First-principles data

We ran r2SCAN ΔSCF on an In atom (with a share of the trapped electrons; neighbours O at 2.09, 2.17, 2.23 and 2.46 Å; nearest metal In at 2.96 Å; 2.99 Å from the defect) at interstitial H (charge -1; as a hydroxyl; nearest metals Ga at 2.5 Å, In at 2.6 Å, Zn at 2.8 Å, In at 3.0 Å and In at 3.1 Å) in amorphous InGaZnO4 of low density (5.24 g/cm³) (remark: not checked against measurements; a learned potential made the glass; metals trap two of the electrons, and in HSE06 such forms are almost never as stable as charge +1; without the cell's charged background, about 0.2 eV higher per unit of positive charge) and found that its In 3d core-level shift (CLS) from the mean In binding energy in the pristine film is -0.08 eV.